DFT results

compound, symmetry, system, theory, volume per atom [Å3/atom]
ordered Sn0.5Si0.5O2, #65, uniaxial strain ∥ [001]: +2%, PET-OMat-S (machine-learned potential), 10.3
Sr2SbH, #129, -, LDA, 25.4
SnCu2BeSeS3, #1, at 10 gigapascals, HSE06, 17.4
Al4InSbAs4, #44, +0.5% equibiaxial strain in (001), r2SCAN, 25.3
InGa2As3, I-4m2, -, BLYP, 27.5
NaKCsSb, #164, uniaxial strain ∥ [11-20]: -3%, LDA, 37.1
ThCaRbCsSe4, #10, -, r2SCAN, 33.8
ZnCu5Se, #123, -, r2SCAN+rVV10, 13.4